DFT results

At the DFT-r2SCAN level, RuPt in Pm-3m, No. 221 shows a calculated band gap of 0.0 eV.
According to SCAN, MgRuO4 in Pnc2, No. 30 has a calculated band gap of 0.0 eV.
According to DFT-PBEsol, AcBr2I in Cmcm, No. 63 ([010] axis strained uniaxially by +1%) (remark: without LO-TO splitting) has an ω_max(Γ) of 145 cm^-1.
According to DFT-PBEsol, Ni3AuSn2 in P-3m1 (remark: without LO-TO splitting) has an ω_max(Γ) of 221 cm^-1.
At the evGW0@r²SCAN level, Mg3ZnS2Te2 in Pmm2, No. 25 shows a calculated band gap of 3.5 eV.
At the DFT-HSE06 level, TaCr2 in Fd-3m, No. 227 (under biaxial strain of +2.25% in the (111) plane) shows a density of electronic states g(E) within roughly 0.2 eV on either side of the Fermi level of 0.543 states/eV per atom, a strain energy Es of 16.27 meV/atom and a mean biaxial stress (tension positive) of 8.314 GPa.
At the RPA@r²SCAN level, AuAl in Pm-3m shows an E_form of -0.2 eV atom⁻¹. Experiment gives AuAl (phase not stated) a formation enthalpy of -18.5 kcal/mol (298 K).
At the PBE0 level, GeSiC2 in P-4m2, No. 115 (+2.4% biaxial strain parallel to (001), zero out-of-plane strain) shows a calculated band gap of 3.3 eV.
At the DFT-PBEsol level, InB3As2SbP in Pm, No. 6 shows a density of electronic states g(E) within roughly 0.2 eV on either side of the Fermi level of 0.238 states/eV per atom.
At the vdW-DF level, Ba2Te2SeS in P1 (+1.2% biaxial strain in the (001) plane) shows a calculated minimum vertical band gap of 0.537 eV.
At the DFT-PBEsol level, Sr2AgO2Cl in R-3m, No. 166 shows a calculated minimum vertical band gap of 3.092 eV.
At the DFT-r2SCAN level, Ga5P3Sb2 in R3m, No. 160 (under biaxial strain of +2% in the (11-20) plane) shows a frequency of the lowest Γ-point optical mode (negative values denote imaginary frequencies) of 41.27 cm^-1.
At the DFT-r2SCAN level, BaAlIn3 in I4mm, No. 107 (at the lattice parameters of BaMgIn3) shows a phonon-limited in-plane resistivity ρab at 300 K of 17.49 micro-ohm cm, a phonon-limited resistivity along the c axis at 300 K of 73.83 micro-ohm cm, an electron-phonon coupling parameter of 0.304 and an electronic MFP λe (T = 300 K) of 12.63 nm.
At the EV93 level, Mn5Hg3S8 in P3m1, No. 156 (remark: not the ground state) shows a maximum local spin moment of 4.425 Bohr magnetons.
According to PBEsol+D4, CsKH2 in R3m, No. 160 has a mh* (harmonic average over directions) of 0.740 m0, an isotropic shear modulus μ (Hill approximation) of 8.62 GPa, an aggregate Young's modulus Y (VRH) of 21.16 GPa, a C11 of 23.33 GPa and a C12 of 8.88 GPa.
According to MACE-MPA-0 (machine-learned potential), MgMn6Se5Te2 in R3m, No. 160 (remark: not the ground state) has a volume of 29 Å^3/atom.